Computed values

gas-phase reaction InBr3(OH2) → InBr3 + H2O
functional: a collision-limit estimate on r²SCAN-D4//PBE0-D3(BJ)
remark: not checked against measurements
log10 of an upper bound on the high-pressure rate constant in s⁻¹ (200 °C): 8.3
log10 of an upper bound on the high-pressure rate constant in s⁻¹ (300 °C): 9.7
log10 of an upper bound on the high-pressure rate constant in s⁻¹ (400 °C): 10.7

the gas-phase dissociative ionization e⁻ + TaF4(NHtBu) → TaF4 + NHtBu⁺ (rearranged) + 2 e⁻
functional: ωB97M-V//ωB97X-D3(BJ)
remark: not checked against measurements
thermochemical threshold energy at 0 K: 8.94 eV

gas-phase reaction SnCl3(OSiH3) → SnCl3 + OSiH3
functional: a collision-limit estimate on ωB97M(2)//PBE0-D3(BJ)
remark: not checked against measurements
log10 of an upper bound on the high-pressure rate constant in s⁻¹ (200 °C): -23.8
log10 of an upper bound on the high-pressure rate constant in s⁻¹ (300 °C): -16.4
log10 of an upper bound on the high-pressure rate constant in s⁻¹ (400 °C): -11.2

clean W(110), reaction C4H9* + H2 → C4H10 + H* at a full inhibitor layer of butanethiol (bound by BuSH → C4H9* + S* + ½ H2; 2.7 per nm²), lateral cell area 1.48 nm², under 10 Pa of gas
functional: transition-state theory on rev-vdW-DF2//r²SCAN+rVV10
remark: r2SCAN+rVV10 missed its lab check on layers' densities and losses; a higher saddle may lie on the way; the loss may only thin the layer
log10 of the net rate per site in s⁻¹, ignoring competing reactions (150 °C): 0.5
log10 of the net rate per site in s⁻¹, ignoring competing reactions (250 °C): 1.7
log10 of the net rate per site in s⁻¹, ignoring competing reactions (350 °C): 1.9
log10 of the net rate per site in s⁻¹, ignoring competing reactions (450 °C): 2.1

interstitial C in a metal/insulator/metal stack of amorphous Al2O3 between Mo(110) electrodes, with 6.2 more O per nm², in the outermost atomic layer of the electrode at interface 1, areal density 8.9×10¹³ cm⁻²
functional: r2SCAN
remark: one site in one model; not checked against measurements
formation energy at the electrode's Fermi level (against graphite): -0.22 eV

an extra O atom in amorphous Ta36Si14N50, mean over cells, most stable site half filled in equilibrium with ideal triplet O2 gas
functional: r2SCAN
remark: not checked against measurements; the glass itself settled at a site, which makes this unsure; a cell of the glass isn't fully settled; a learned potential made the glass
log10 of the gas pressure in bar (25 °C): -131.7
log10 of the gas pressure in bar (100 °C): -103.3
log10 of the gas pressure in bar (400 °C): -53.0

the reaction IrF6* + Si* → IrF5* + SiF* on Ir(111)
functional: rev-vdW-DF2
remark: this method missed its lab check
activation barrier from the separately adsorbed reactants: 0.39 eV

free-standing (001) slab of polar orthorhombic (Pca21) HfO2 with 6 cation layers, polar axis ∥ c, 1×2 cell (52 Å²), per cell: 2 OH⁻ added on the (+) face, as many H⁺ on the (−) face, 1 mid-film Hf replaced by Mg, 1 O vacancy
functional: LDA on r²SCAN+rVV10 geometries
remark: not checked against measurements; the doped film is only metastable
solution energy (taking up rock-salt MgO and giving off monoclinic HfO2): 0.892 eV per Mg

aqueous cleavage of the Si-O bond of Si(CH3)3-OSi(OH)3 (a cluster model of a silylated oxide or low-k film) by acid hydrolysis with H3O⁺, reactants plus 3 explicit H2O, etchant conc. 1 M, direct non-adduct route
functional: PBE0-D3(BJ)/SMD//B3LYP-D4
remark: this method missed its lab check; probably too high, as the hydronium must stay beside the bond
Gibbs energy of the reactant complex relative to the separated reactants (25 °C): 18.2 kJ/mol
Gibbs energy of the transition state relative to the separated reactants (Si-O forms, Si-O breaks and H transfer, 25 °C): 99.1 kJ/mol
Gibbs energy of the product complex relative to the separated reactants (25 °C): 37.4 kJ/mol

ZrNiH (space group Cmcm), r2SCAN structure, axes a < c < b
functional: r2SCAN
product ρλ of resistivity and mean free path (constant mean free path, along a): 7.16 ×10⁻¹⁶ Ω m²
product ρλ of resistivity and mean free path (constant mean free path, along b): 31.5 ×10⁻¹⁶ Ω m²
product ρλ of resistivity and mean free path (constant mean free path, along c): 8.99 ×10⁻¹⁶ Ω m²
product ρλ of resistivity and mean free path (constant mean free path, from the conductivity's mean over directions): 10.6 ×10⁻¹⁶ Ω m²

gaseous TiCl2Br, name: bromodichlorotitanium
functional: binary-encounter-Bethe (BEB) theory on Hartree-Fock orbitals with an ωB97M-V threshold
remark: not checked against measurements; its ionization threshold is unsure; Hartree-Fock's electronic state may differ from DFT's
total electron-impact ionization cross section at 70 eV: 13.2 Å²
total electron-impact ionization cross section at 100 eV: 12.6 Å²
total electron-impact ionization cross section at 200 eV: 9.77 Å²
total electron-impact ionization cross section at 500 eV: 5.64 Å²
total electron-impact ionization cross section at 1000 eV: 3.40 Å²

reaction SiHCl2Br(g) + e⁻ → SiHCl2⁺(g) + Br(g) + 2e⁻
functional: CCSD(T)//ωB97X-D3(BJ)
remark: not checked against measurements
thermochemical threshold energy at 0 K: 11.73 eV

indium nitride (InN) (space group P63mc), intrinsic I2 fault on the (0001) plane, 2% biaxial compressive strain in the plane
functional: HSE06 on r²SCAN geometries
step in an electron's potential energy across the fault (going towards the cation face): -0.161 eV

the aqueous reaction H3PO4 + GeF(OH)2(OSiH3) → P(O)(OH)2(OGeF(OH)2) + SiH3(OH), undissociated molecules at 1 mol/L in pure water, no explicit solvent
functional: PBE0-D3(BJ)/SMD//B3LYP-D4
remark: checked against only a few measurements
Gibbs energy of reaction at 25 °C: 6.5 kJ/mol

anti-NiAs-type rhodium monoboride, crystal structure from r2SCAN
functional: PBEsol + Boltzmann transport with a constant relaxation time
remark: the same calculation in r2SCAN missed its lab check on Hall coefficients for a constant mean free path; a component's sign depends on the scattering that is assumed
ordinary weak-field Hall coefficient at 295 K (negative if electron-like) (field along a): 2.72 ×10⁻¹⁰ m³/C
ordinary weak-field Hall coefficient at 295 K (negative if electron-like) (field along c): 0.692 ×10⁻¹⁰ m³/C
ordinary weak-field Hall coefficient at 295 K (negative if electron-like) (averaged over directions): 2.05 ×10⁻¹⁰ m³/C

hydrogenated amorphous silicon carbonitride (SiCN:H) with 39% H (modelled as Si36N22C28H54), reaction Si-CH3 + HCl → Si-Cl + CH4 of one molecule with one Si-CH3 bond, at one 1.87 Å bond picked as typical, with the attacked Si bonded to 4 C, and the leaving C to 3 H and 1 Si at angles of 111°, 111° and 112° to the bond
functional: PBE0-D3(BJ) on r²SCAN+rVV10 geometries
remark: not checked against measurements; the glass is a bond-switching model
energy of the molecule beside the bond before it reacts (relative to the free gas and the empty glass): -0.62 eV